Within ωB97X-D3(BJ), the gas-phase reaction Ru(cyclo[CHCHCHCHN])(EtCp) + Si(OH)(NH2)3 → Ru(cyclo[CHCHCHCHN])(OSi(NH2)3) + EtCpH (second reactant: a molecular model of a silanol on nitride; surface modeled: silicon nitride; EtCpH: 1-ethylcyclopentadiene) is found to have a length of the first reactant's ruthenium–carbon bond undergoing reaction of 2.16 Å, a Mayer's bond order for the reacting ruthenium-carbon bond in the first-listed reactant of 2.51, a Hirshfeld atomic charge on ruthenium in reactant 1 of 0.31 e, a R_H–O (reacting bond in reactant 2) of 0.96 Å and a Mayer bond order of the reacting H-O bond in the second reactant of 0.94. The point defect V_P in indium phosphide (total magnetization (μB): 0 for q = +1, 1 for q = 0) was studied in HSE06 (remark: one charge is never the lowest (negative U); from an extrapolated curve; such barriers missed their lab check, and real ones can be far lower), where its classical hole-capture energy barrier from the crossing of the configuration-coordinate curves, initial charge 0 equals 1.36 eV. the gas-phase reaction Hf(NHEt)(NMe2)3 → Hf(NH2)(NMe2)3 + C2H4 was studied in transition-state theory on PBE0-D3(BJ) (remark: not checked against measurements), where its decadic logarithm of k∞ in s⁻¹ at a temperature of 200 °C equals -16.8, its decadic logarithm of k∞ in s⁻¹ at a temperature of 300 °C equals -11.5 and its decadic logarithm of k∞ in s⁻¹ at a temperature of 400 °C equals -7.8. An In atom (neighbours O at 2.08, 2.10, 2.20, 2.21, 2.24 and 2.35 Å; nearest metal In at 3.15 Å; 4.95 Å from the defect) at an O vacancy (charge +1; the missing O was bonded to 3 Ga; nearest metals Ga at 1.9 Å, Ga at 2.2 Å, Ga at 2.2 Å, Ga at 3.3 Å and In at 3.3 Å) in amorphous In-Ga oxide (In:Ga = 1:1) was studied in r²SCAN (remark: a learned potential made the glass; it may ionize in a larger cell; this form is never the stable one in HSE06), where its integrated s spin density within the atom's PAW sphere equals 0.005 electrons, its p spin population ρp inside the atom's PAW sphere equals 0.002 electrons and its atomic d spin population ρd within the PAW radius equals 0.001 electrons. The reaction O-H* + HfCp(NMe2)3 → O-Hf(C5H5)(NMe2)2* + HNMe2 (HfCp(NMe2)3 = (cyclopentadienyl)tris(dimethylamido)hafnium) on native oxide of tungsten, modeled as amorphous WO3 with 4.1 OH per nm² (in-plane cell area 1.46 nm², pressure of the gas 10 Pa) was studied in transition-state theory on r2SCAN+rVV10 (remark: this method missed its lab check on sticking probabilities; an upper limit; no saddle was found; one patch of a glass that a learned potential made), where its log10 of net reaction events per site per second at 150 °C, disregarding competing reactions equals 4.1, its log10 of net reaction events per site per second at 250 °C, disregarding competing reactions equals 4.1, its log10 of net reaction events per site per second at 350 °C, disregarding competing reactions equals 4.0 and its log10 of net reaction events per site per second at 450 °C, disregarding competing reactions equals 4.0. CCCHCHCC on Al/Ir-terminated IrAl(110) was studied in r2SCAN+rVV10//rev-vdW-DF2 (remark: the same calculation in rev-vdW-DF2 missed its lab check), where its ΔEf [CH4(g)/H2(g) reference] equals 9.10 eV. Within scalar-relativistic r2SCAN, an isolated pair of neutral Y and I atoms (lowest electronic state found, relative to the separate atoms) (remark: not checked against measurements) is found to have a V(r = 0.8 Å) of 617.2 eV, a V(r = 0.9 Å) of 392.3 eV, a V(r = 1 Å) of 261.3 eV, a V(r = 1.1 Å) of 179.2 eV, a V(r = 1.2 Å) of 124.3 eV and a V(r = 1.3 Å) of 86.64 eV. WNiP (P-62m) (r2SCAN structure) was studied in PBEsol + Boltzmann transport with a constant relaxation time (remark: the same calculation in r2SCAN missed its lab check on Hall coefficients for a constant mean free path), where its low-field ordinary Hall constant at 295 K for a field applied along the a direction (positive if hole-like) equals -8.99 ×10⁻¹⁰ m³/C, its RH (ordinary, B → 0, B ∥ c, T = 295 K, negative if electron-like) equals -9.70 ×10⁻¹⁰ m³/C and its orientationally averaged weak-field ordinary Hall coefficient at 295 K equals -9.23 ×10⁻¹⁰ m³/C. Within r²SCAN, tetragonal (P42/nmc) Hf0.5Zr0.5O2 with La on 6.25% of the cation sites and compensating vacancies on 1.56% of the O sites (clamped to the polar phase's (001) plane at -2% biaxial strain, in its own lowest orientation, one quasi-random Hf15Zr15La2O63 cell) (remark: the same calculation in r2SCAN+rVV10 missed its lab check) is found to have an energy relative to the polar o-phase (Pca2_1) film of 22.6 meV per formula unit. the gas-phase oxidative addition WCp2 + H2 → WH2Cp2 was studied in ωB97M-V//ωB97X-D3(BJ) (remark: this method missed its lab check on activation energies; strong spin-orbit coupling is left out), where its ΔH‡ (298 K, triplet path, vs. separated reactants) equals 73.2 kJ/mol. Within transition-state theory on rev-vdW-DF2//r2SCAN+rVV10, the reaction O-H* + MoF6 → O-MoF5* + HF on amorphous Ta2O5 with 4.7 OH/nm² (in-plane cell area 1.27 nm², pressure of the gas 10 Pa) (remark: not checked against measurements; one patch of a glass that a learned potential made; other bonds change too; the slab has a lower form) is found to have an EA (Arrhenius) for volatile product desorption at 250 °C of 0.37 eV and a common logarithm of k_des in s⁻¹ for the volatile product at 250 °C of 12.0. An O atom (in C9H10O3Ru; bonded to C and Ru) of reacted tricarbonyl(2,3-dimethylbutadiene)ruthenium (split into C8H10O2Ru (on Ru) and CO (on Ru)) on pristine ruthenium (0001) substrate (coverage 0.99 × 10¹⁴ cm⁻²) was studied in RPBE ΔSCF on r2SCAN+rVV10 geometries (remark: its lab check passed, but had no case like this; other products may be lower), where its O 1s core-level binding energy relative to EF (calibrated against one experimental peak) equals 530.57 eV. An O atom (bonded to 2 In and 2 Zn; 3.20 Å from the defect) at interstitial H (charge +1; as a hydroxyl; nearest metals Ga at 2.4 Å, Zn at 2.5 Å, In at 2.5 Å, Zn at 2.7 Å and In at 2.7 Å) in amorphous InGaZnO_x (In/Ga/Zn molar ratio 4/2/3) was studied in LAK on r2SCAN geometries (remark: such values missed their lab check; a learned potential made the glass), where its ¹⁷O quadrupolar coupling constant C_Q equals 1.91 MHz. the He + Ne system (two neutral atoms in free space) (classical trajectories on the repulsive branch of the lowest potential curve found, at the stated c.m. energy) was studied in scalar-relativistic Hartree-Fock (remark: the same calculation in r2SCAN missed its lab check on noble gases' repulsion below 80 eV), where its σm at 100 eV equals 0.811 Å², its σm at 300 eV equals 0.311 Å², its σm at 1000 eV equals 0.101 Å² and its σm at 3000 eV equals 0.0279 Å². Within r2SCAN with semicore states, an In atom (bonded to 6 O at 2.09 to 2.26 Å) in amorphous InGaZnO_x (In/Ga/Zn molar ratio 2/1/1) (pristine, quenched model 3) (remark: such values missed their lab check, which had only other elements; a learned potential made the glass) is found to have an indium-115 quadrupolar coupling C_Q of 156 MHz. Within HSE06 on r2SCAN geometries, a Zn atom (bonded to 4 O at 1.96 to 2.07 Å) in amorphous ternary oxide containing indium and zinc in a mole ratio of 2 to 1 (pristine, quenched model 1) (remark: such values missed their lab check; a learned potential made the glass) is found to have a C_Q (e²qQ/h) of ⁶⁷Zn of 20.5 MHz. a vacuum-separated ZrO2 (112) slab containing 5 cation planes and constructed from the tetragonal structure (space group P42/nmc) (3.6 x 3.6 x 5.2 Å reference cell for hkl, uncovered surfaces, symmetry kept fixed) was studied in PBEsol on r2SCAN+rVV10 geometries (remark: not checked against measurements), where its bulk energy of the parent phase with respect to monoclinic P21/c bulk equals 78.7 meV per cation. gaseous Mo(CO)3(OH2) (name: aquatricarbonylmolybdenum) was studied in ωB97M-V//ωB97X-D3(BJ) (remark: not checked against measurements), where its adiabatic ionization energy equals 7.01 eV. Within r2SCAN+rVV10//rev-vdW-DF2, the loss of one H atom from adsorbed CH2CCHCCH to the Al/Co-terminated CoAl(110) surface, leaving CHCCHCCH* and H* (remark: not checked against measurements; the slab's lower magnetic state isn't used) is found to have a reaction energy at infinite separation of the adsorbed species of -0.47 eV. atomic Si on the Al/Rh-terminated RhAl(110) surface (1.3 Si atoms/nm², most stable site) was studied in BEEF-vdW on rescaled rev-vdW-DF2 geometries (remark: the same calculation in rev-vdW-DF2 missed its lab check on pure metals), where its adsorption energy (Si taken from solid Si, negative if exothermic) equals 0.08 eV. Within DD-PBE0, interstitial H in amorphous In-Zn-O with an In/Zn atomic ratio of 1/2 (remark: a learned potential made the glass; not checked against measurements) is found to have a std. dev. over sites of the lowest single-hop barrier for the proton to move to another O, charge +1 of 0.25 eV. Within r2SCAN+rVV10, one H2O molecule on free-standing graphene with a six-atom hole (one ring) whose 6 rim atoms each carry one H (at the transition state for passing through) is found to have a longest O-H bond length in the molecule of 0.966 Å, an enlargement of the opening, measured as the mean in-plane movement of the guest's nearest neighbours away from it of 0.06 Å, a greatest distance by which a membrane atom is displaced of 0.90 Å, a strain energy of the sheet of 0.41 eV and a total m_spin of 0.00 μ_B. Within PBE0-D3(BJ)//ωB97X-D3(BJ), the gas-phase ion-pair formation e⁻ + IrCp(cod) → IrCp⁻ + cod⁺ + e⁻ (cod: 1,5-cyclooctadiene) (remark: not checked against measurements) is found to have a thermochemical onset at 0 K of 12.55 eV. P42/nmc tetragonal HfO2, Al on 6.25% of cation sites, compensating O vacancies on 1.56% of O sites (polar-phase (111) in-plane lattice, ε∥ = -1%, this phase in its lowest-energy epitaxial orientation, single quasirandom Hf30Al2O63 supercell) was studied in r2SCAN+rVV10 (remark: this method missed its lab check; the tetragonal cell is distorted, and is tetragonal only on average), where its mean static k value at fixed strain equals 26.3, its strain-clamped static relative permittivity normal to the film, c axis at about 55° to the normal equals 27.7, its smallest principal static relative permittivity, strain-clamped equals 19.6, its median principal value of the static relative permittivity tensor, constant strain equals 26.6 and its highest principal static relative permittivity at constant strain equals 32.7. Within harmonic transition-state theory on r2SCAN+rVV10//rev-vdW-DF2, decomposition of adsorbed CH3CH(C)OH to adsorbed CH3CHC and adsorbed OH on the Co(0001) surface (remark: the same calculation in rev-vdW-DF2 missed its lab check on barriers) is found to have a log10 k_fwd (s⁻¹) at 200 °C of 7.8, a log10 k_fwd (s⁻¹) at 300 °C of 8.8, a log10 k_fwd (s⁻¹) at 400 °C of 9.5 and a 300 °C reverse rate constant per site at unit coverages, log10(k/s⁻¹) of -1.3. Within HSE06 on r2SCAN geometries, an In atom (with a share of the trapped electrons; neighbours O at 2.17, 2.18, 2.21 and 2.52 Å; nearest metal Zn at 2.73 Å; 3.26 Å from the defect) at interstitial H (charge -1; as a hydroxyl; nearest metals Zn at 2.3 Å, In at 2.6 Å, In at 2.8 Å, Zn at 2.9 Å and In at 2.9 Å) in amorphous In-Ga-Zn oxide (In:Ga:Zn = 5:1:6) (remark: such values missed their lab check, which had only other elements; a learned potential made the glass; it may ionize in a larger cell; metals trap two of the electrons, and in HSE06 such forms are almost never as stable as charge +1) is found to have an indium-115 quadrupolar coupling C_Q of -341 MHz and an EFG asymmetry parameter η of 0.18. Within B2GP-PLYP-D3(BJ)//ωB97X-D3(BJ), the gas-phase dissociative electron attachment e⁻ + CoOI2 → CoI2 + O⁻ (remark: not checked against measurements; a ground state's spin is unsure) is found to have a thermochemical onset at 0 K of 0.76 eV. Within r2SCAN+rVV10, the etch step (*O)3Si(OH) + HF(g) + HF(g) → (*O)2SiF(OH) + *OH + HF(g) (HF breaking the Si-O back bond, with a second HF as the proton's relay) on non-crystalline SiO2 with free OH at an areal density of 1.4 nm⁻² (Si site with initial Si-O bond lengths of 1.62, 1.63, 1.65 and 1.66 Å, cleavage of the 1.66 Å bond, 1.45 nm² surface cell) (remark: one patch of a glass that a learned potential made; one site of one small amorphous model; the surface is metastable, as it has a lower form) is found to have a highest occupied eigenvalue of the reacted slab, referenced to the vacuum level, with no gas-phase products present of -7.78 eV, an E_LUMO of the reacted slab (E_vac = 0, any gas product removed) of -1.73 eV and a post-reaction outward dipole of the simulation cell minus that of the pre-reaction surface (any gas-phase product excluded) of 0.23 e Å. Within ωB97M-V//PBE0-D3(BJ), the gas-phase reaction WI6 + NH3 → WI5(NH2) + HI (remark: not checked against measurements) is found to have an enthalpy of reaction at 298 K of -19.9 kJ/mol, a reaction free energy at 298 K and 1 bar of -28 kJ/mol, a reaction free energy at 500 K and 1 bar of -34 kJ/mol and a reaction free energy at 700 K and 1 bar of -42 kJ/mol. Within non-spin-polarized r2SCAN+rVV10//rev-vdW-DF2, the reaction Pt(acac)* + H* → Pt* + Hacac* on PtSi(011) (Hacac: acetylacetone (enol), acac: acetylacetonate) (remark: the same calculation in rev-vdW-DF2 missed its lab check; these minima needn't be the lowest) is found to have a forward Eb with the local minimum just ahead of the TS on the path as initial state of 1.500 eV and a reverse activation barrier from the local minimum immediately after the transition state of 0.276 eV. Within HSE06 on r2SCAN+rVV10 geometries, layered hexagonal (held flat) AlN with Y on 8.33% of the cation sites, with the dopants filling whole columns along c (stress-free, Al44Y4N48 cell) (remark: not checked against measurements) is found to have an energy above the wurtzite phase of 279.0 meV per formula unit. Within r²SCAN, nickel monosilicide (No. 62) (MnP structure with b < a < c, under uniaxial tensile stress in the [110] direction) (remark: the structure may change to another form before the highest stress; not well converged with the k-mesh, so an early peak may not be real) is found to have a true stress at 12.8% elongation of 19.7 GPa, a true stress at 13.1% elongation of 19.8 GPa, a true stress at 13.8% elongation of 20.0 GPa, a true stress at 15% elongation of 20.2 GPa and a true stress at 17.5% elongation of 19.5 GPa.